DFT results

[r2SCAN+rVV10] clean W(110), reaction Pt(MeCp)Me3 → Pt(MeCp)Me2* + Me* (dissociative adsorption), surface supercell of 1.13 nm² (remark: crowded by its periodic images): Pt-C distance at the transition state (a bond that the reaction breaks) = 2.28 Å, lower bound on the transition state's imaginary frequency = 218 cm-1